LDA predicts that 1T-PtSSe (remark: doubtful) has a density of electronic states g(E) within roughly 0.2 eV on either side of the Fermi level of 0.179 states/eV per atom.
r2SCAN predicts that monoclinic As$_{2}$Ga$_{2}$HfTi (space group C2, No. 5) has a density of electronic states g(E) within roughly 0.2 eV on either side of the Fermi level of 0.294 states/eV per atom.
WC gives the theta-Al$_{2}$Cu(101) surface (space group I4/mcm, No. 140) (d$_{slab}$ = 5.6 Å) a density of electronic states g(E) within roughly 0.2 eV on either side of the Fermi level of 0.318 states/eV per atom.
revPBE predicts that trigonal C$_{3}$HfTi$_{2}$ (space group P-3m1, No. 164) has a density of electronic states g(E) within roughly 0.2 eV on either side of the Fermi level of 0.148 states/eV per atom.